Calculated properties

At the B2GP-PLYP-D3(BJ)//ωB97X-D3(BJ) level, the gas-phase dissociation MoCl5(NMe3) → MoCl5 + NMe3 (remark: not checked against measurements) shows a bond dissociation energy at 0 K of 1.02 eV.
According to r2SCAN-D4//ωB97X-D3(BJ), Hf(SH)2 → Hf(SH) + SH (gas phase) (remark: not checked against measurements) has a bond dissociation energy at 0 K of 4.14 eV.
According to r2SCAN-D4//ωB97X-D3(BJ), W(CO)5(OH2) → W(CO)4(OH2) + CO (gas phase) (remark: not checked against measurements) has a bond dissociation energy at 0 K of 1.86 eV.
According to CCSD(T)//ωB97X-D3(BJ), the gas-phase dissociation AsH2Et → AsHEt + H (remark: not checked against measurements) has a bond dissociation energy at 0 K of 3.11 eV.
According to r2SCAN-D4//ωB97X-D3(BJ), the gas-phase dissociation HCOCl → ClCO + H (remark: not checked against measurements) has a bond dissociation energy at 0 K of 3.73 eV.
According to B2GP-PLYP-D3(BJ)//ωB97X-D3(BJ), the gas-phase dissociation CoH(CO) → Co(CO) + H (remark: not checked against measurements) has a bond dissociation energy at 0 K of 3.20 eV.
According to PBE0-D3(BJ)//ωB97X-D3(BJ), the gas-phase dissociation Al(iPr)3 → Al(iPr)2 + iPr (remark: not checked against measurements) has a bond dissociation energy at 0 K of 2.82 eV.
At the r2SCAN-D4//ωB97X-D3(BJ) level, the gas-phase dissociation C2F5I → CF3CFI + F (parent molecule: pentafluoroiodoethane) (remark: not checked against measurements) shows a bond dissociation energy at 0 K of 4.73 eV.
At the ωB97M-V//ωB97X-D3(BJ) level, the gas-phase dissociation Si(vinyl)F2 → Si(vinyl)F + F (remark: not checked against measurements) shows a bond dissociation energy at 0 K of 4.87 eV.
According to PBE0-D3(BJ)//ωB97X-D3(BJ), the gas-phase dissociation HfBr(NMe2)3 → HfBr(NMe2)2 + NMe2 (remark: not checked against measurements) has a bond dissociation energy at 0 K of 4.07 eV.
According to B2GP-PLYP-D3(BJ)//ωB97X-D3(BJ), the vapor-phase elimination of atomic Cl from TiCl4(PH3) to give TiCl3(PH3) (remark: not checked against measurements) has a bond dissociation energy at 0 K of 3.48 eV.
According to B2GP-PLYP-D3(BJ)//ωB97X-D3(BJ), the vapor-phase elimination of atomic Cl from CCl2Br to give CClBr (remark: not checked against measurements) has a bond dissociation energy at 0 K of 2.93 eV.
According to PBE0-D3(BJ)//ωB97X-D3(BJ), the vapor-phase elimination of atomic Br from PdBr2 to give PdBr (remark: not checked against measurements) has a bond dissociation energy at 0 K of 1.85 eV.
At the B2GP-PLYP-D3(BJ)//ωB97X-D3(BJ) level, the vapor-phase elimination of atomic F from CHF2 to give CHF (remark: not checked against measurements) shows a bond dissociation energy at 0 K of 4.90 eV.
According to r2SCAN-D4//ωB97X-D3(BJ), the gas-phase dissociation LaCl3(OMe2) → LaCl3 + Me2O (remark: not checked against measurements) has a bond dissociation energy at 0 K of 1.15 eV.
According to B2GP-PLYP-D3(BJ)//ωB97X-D3(BJ), the gas-phase dissociation Hf(SiMe3)Cl3 → Hf(SiMe3)Cl2 + Cl (remark: not checked against measurements) has a bond dissociation energy at 0 K of 5.58 eV.
At the ωB97M-V//ωB97X-D3(BJ) level, the gas-phase dissociation TaCl2(OMe) → TaCl(OMe) + Cl (remark: not checked against measurements; spin-contaminated; a ground state's spin is unsure) shows a bond dissociation energy at 0 K of 4.70 eV.
According to ωB97M-V//ωB97X-D3(BJ), the gas-phase dissociation GeMe(NH2) → Ge(NH2) + CH3 (remark: not checked against measurements) has a bond dissociation energy at 0 K of 2.75 eV.
According to ωB97M-V//ωB97X-D3(BJ), the gas-phase dissociation SiF2Cl → SiFCl + F (remark: not checked against measurements) has a bond dissociation energy at 0 K of 4.39 eV.
According to PBE0-D3(BJ)//ωB97X-D3(BJ), (CF3)2CHOH → CF3CHCF3 + OH (gas phase) (parent molecule: hexafluoroisopropanol) (remark: not checked against measurements) has a bond dissociation energy at 0 K of 3.91 eV.
According to PBE0-D3(BJ)//ωB97X-D3(BJ), GeF3(OH) → GeF3 + OH (gas phase) (remark: not checked against measurements) has a bond dissociation energy at 0 K of 4.24 eV.
At the r2SCAN-D4//ωB97X-D3(BJ) level, the gas-phase dissociation IrCp(CO)(NMe3) → IrCp(NMe3) + CO (remark: not checked against measurements) shows a bond dissociation energy at 0 K of 3.12 eV.
At the PBE0-D3(BJ)//ωB97X-D3(BJ) level, the gas-phase dissociation PtF6 → PtF5 + F (remark: not checked against measurements) shows a bond dissociation energy at 0 K of 2.18 eV.
According to r2SCAN-D4//ωB97X-D3(BJ), the vapor-phase elimination of atomic F from RuF(CO)3 to give Ru(CO)3 (remark: not checked against measurements) has a bond dissociation energy at 0 K of 4.26 eV.
At the B2GP-PLYP-D3(BJ)//ωB97X-D3(BJ) level, the gas-phase dissociation ZrFCl2 → ZrCl2 + F (remark: not checked against measurements) shows a bond dissociation energy at 0 K of 6.81 eV.
According to B2GP-PLYP-D3(BJ)//ωB97X-D3(BJ), the gas-phase dissociation InO → In + O (remark: not checked against measurements) has a bond dissociation energy at 0 K of 3.29 eV.
At the CCSD(T)//ωB97X-D3(BJ) level, the vapor-phase elimination of atomic H from CH2SH to give H2CS (parent molecule: sulfanylmethyl radical) (remark: not checked against measurements) shows a bond dissociation energy at 0 K of 1.81 eV.
At the PBE0-D3(BJ)//ωB97X-D3(BJ) level, the gas-phase dissociation Ru(CO)3(NCMe) → Ru(CO)3 + MeCN (NCMe: acetonitrile) (remark: not checked against measurements) shows a bond dissociation energy at 0 K of 1.47 eV.
According to B2GP-PLYP-D3(BJ)//ωB97X-D3(BJ), the vapor-phase elimination of atomic Cl from WF4Cl2 to give WF4Cl (remark: not checked against measurements) has a bond dissociation energy at 0 K of 3.00 eV.
At the CCSD(T)//ωB97X-D3(BJ) level, the gas-phase dissociation ZnMe(OEt) → Zn(OEt) + CH3 (remark: not checked against measurements) shows a bond dissociation energy at 0 K of 3.29 eV.
According to PBE0-D3(BJ)//ωB97X-D3(BJ), the gas-phase dissociation AlH3(PH3) → AlH3 + PH3 (remark: not checked against measurements) has a bond dissociation energy at 0 K of 0.66 eV.
According to CCSD(T)//ωB97X-D3(BJ), the gas-phase dissociation AsH2(OiPr) → AsH2 + OiPr (remark: not checked against measurements) has a bond dissociation energy at 0 K of 2.92 eV.